Computed values

Q: What does r2SCAN on r2SCAN+rVV10 geometries give for a surface Al atom (bonded to 6 Ni and 4 Al, and to C of the adsorbate; level with the adsorbate-free surface's top heavy atom) beside intact adsorbed CH3 on bare NiAl(110) (coverage 1.08 per nm²)?
A: The Bader charge of Al (ground state) is 1.78 e and the Bader charge of Al (with the core hole, counting its charge) is 0.29 e.

Q: What does r2SCAN on r2SCAN+rVV10 geometries give for a surface Al atom (bonded to 3 O, and to N of the adsorbate; 0.3 Å above the adsorbate-free surface's top heavy atom) beside intact adsorbed SiH2(NHtBu)2 on bare α-Al2O3(0001) (coverage 0.73 per nm²) (remark: partly dissociated, with a bond stretched by over 18%; a bond of the surface opens)?
A: The Bader charge of Al (ground state) is 2.46 e and the Bader charge of Al (with the core hole, counting its charge) is 2.92 e.